DFT results

crystal  system  method  remark  min. harmonic freq. in the band [cm-1]  highest harmonic frequency in the band [cm-1]
clean Si(001)-(2×1) surface  band of the rock of GeH3 bonded to Ge (2 modes per cell) at the reacting site after the step GeH4(g) → GeH3* + H* (at neighbouring atoms of two dimers in one row (bare Ge and bare Ge)), A_cell = 2.4 nm²  r²SCAN+rVV10  the product may have lower forms  456  463